First-principles data

When La8As3Te4Se in R-3m is calculated with r2SCAN+rVV10, the orbital-resolved DOS at E$_{F}$ for La 5d (eV⁻¹ per La atom) is 0.62, the orbital-resolved DOS at E$_{F}$ for La 4f (eV⁻¹ per La atom) is 0.10, the orbital-resolved DOS at E$_{F}$ for As 4s (eV⁻¹ per As atom) is 0.002, the orbital-resolved DOS at E$_{F}$ for As 4p (eV⁻¹ per As atom) is 0.055, the orbital-resolved DOS at E$_{F}$ for Te 5s (eV⁻¹ per Te atom) is 0.002 and the orbital-resolved DOS at E$_{F}$ for Te 5p (eV⁻¹ per Te atom) is 0.066.
When CaAsSe$_{3}$ in P1 is calculated with r2SCAN+rVV10, the band-gap shift per unit pressure is -110 meV/GPa, the computed band-gap deformation potential dE_g/d ln V is 2.60 eV, the computed change in the smallest direct energy gap per unit volumetric strain is 2.08 eV and the bulk modulus (K) is 23.6 GPa.
When Mg$_{3}$Ca$_{5}$ in Cmmm is calculated with DFT-r2SCAN, the average QTAIM charge of Ca is 1.10 e and the average QTAIM charge of Mg is -1.83 e.
When CoScTe in F-43m is calculated with r2SCAN shifted to the HSE06 gap, the α$_{dir}$(589 nm) is 25 per μm and the ideal PCE at 0.5 μm absorber thickness (direct transitions only) is 20.0 %.